slab model of the orthorhombic Pca21 Hf0.5Zr0.5O2 (010) surface (free-standing, 6 cation layers), polar c axis, layer-by-layer Hf/Zr ordering, 1 adsorbed NH3 per face per 27 Å² surface unit cell / LDA on r2SCAN+rVV10 geometries (remark: not checked against measurements; the bare film is only metastable) / integral adsorption energy per NH3, starting from the uncovered film (negative for exothermic uptake) -1.898 eV
slab model of the orthorhombic Pca21 ZrO2 (001) surface (free-standing, 3 cation layers), c as polar axis, F⁻ bound to the positive polar surface and F on O sites of the negative one, areal density 1 per 27 Å² each / PBEsol on r2SCAN+rVV10 geometries (remark: not checked against measurements; the bare film is only metastable) / reaction energy per pair of surface charges added to the bare film, consuming HF and releasing H2O (negative = favorable) -3.708 eV
freestanding HfO2 membrane with (001) faces and 6 cation layers, derived from the tetragonal P42/nmc polymorph, indexed with a = 3.6 Å, b = 3.6 Å, c = 5.2 Å, O adatoms in a peroxo configuration, 2 per 25 Å² cell on each face / HSE06 on r2SCAN+rVV10 geometries (remark: not checked against measurements; the bare film is only metastable; it may have no barrier to the lower form; only metastable) / surface peroxide formation energy E_f per extra O atom (bare slab reference, O2 reservoir, negative if favorable) 0.558 eV / ionisation energy change ΔIE from the bare film (bulk band-edge reference, two-face average) 0.39 eV